crystal, system, functional, remark, result
a-SiO₂ with a surface Si-CH₃ concentration of 4.1 × 10¹⁴ cm⁻², "etch step (*O)2Si(CH3)2 + HF(g) → (*O)2SiF(CH3) + CH4(g) (HF replacing CH3), central Si with r(Si–O) = 1.64, 1.65 Å and r(Si–C) = 1.84, 1.85 Å before reaction, scissile bond 1.84 Å, A_cell = 1.45 nm²", transition-state theory on HSE06-D3(BJ)//r2SCAN+rVV10, r2SCAN+rVV10 missed its lab check on barriers; may include the release of crowding strain; one patch of a glass that a learned potential made; one site of one small amorphous model, "base-10 logarithm of the reaction rate in s⁻¹ per unoccupied site, starting from the gaseous reactant at 1 Torr and 25 °C -23.3; base-10 logarithm of the reaction rate in s⁻¹ per unoccupied site, starting from the gaseous reactant at 1 Torr and 250 °C -12.3; base-10 logarithm of the reaction rate in s⁻¹ per unoccupied site, starting from the gaseous reactant at 1 Torr and 600 °C -6.3; log base 10 of the per-second reaction rate constant of the adsorbed species at 25 °C -19.8; log base 10 of the per-second reaction rate constant of the adsorbed species at 250 °C -6.4; log base 10 of the per-second reaction rate constant of the adsorbed species at 600 °C 0.7"
clean vicinal Si(001)-2×1 with rebonded SB steps, "reaction Si3H8(g) → SiH(SiH3)2* + H* (dissociative adsorption) at two neighbouring rebonded atoms at a step's foot (bare Si and bare Si), slab model with a 4.73 nm² lateral cell", transition-state theory on r2SCAN+rVV10, "this method missed its lab check on barriers; other bonds change too; the steps were kept buckled, though a level form with spins is lower in some methods", "log₁₀ of the rate of crossing the barrier from the gas, per free site, in s⁻¹, at p = 1 Torr and T = 600 °C 4.5; log₁₀ of the rate of crossing the barrier from the gas, per free site, in s⁻¹, at p = 1 Torr and T = 800 °C 3.9; log₁₀ of the rate of crossing the barrier from the gas, per free site, in s⁻¹, at p = 1 Torr and T = 1000 °C 3.5; log10[k(400 °C)/s⁻¹], starting from the adsorbed state 11.7; log10[k(600 °C)/s⁻¹], starting from the adsorbed state 12.0; log10[k(800 °C)/s⁻¹], starting from the adsorbed state 12.1"